First-principles data

| Formula | Space group | Functional | Result |
|---|---|---|---|
| Au1 Nb5 Rh4 | #123 | r2SCAN | width of the photon-energy range with hyperbolic dispersion 0.00 eV; mean imaginary part of the interband dielectric function from 800 to 2500 nm 41 |
| Al2 Ga1 Pd6 | #136 | r2SCAN | mean atoms-in-molecules (AIM) basin volume for Pd 17.7 Å³; mean atoms-in-molecules (AIM) basin volume for Ga 10.7 Å³; mean atoms-in-molecules (AIM) basin volume for Al 6.6 Å³ |